Formula & Symmetry & Method & Remark & Result \\
\hline
SnLu₃C & #221 & r2SCAN meta-GGA & - & calculated band gap 0.00 eV \\
cobalt digermanide & #58 & r2SCAN meta-GGA & - & formation energy 0.07 eV/atom \\
TiPmSbO₆ & #163 & HSE06 hybrid DFT & 4f levels left out & calculated least direct gap 4.86 eV; calculated band gap with spin-orbit coupling 4.80 eV; calculated least direct gap with spin-orbit coupling 4.85 eV \\
C₃₆H₂₆Cl₂N₂O₈ & #2 & HSE06 hybrid DFT & - & calculated least direct gap 2.81 eV; calculated band gap with spin-orbit coupling 2.78 eV \\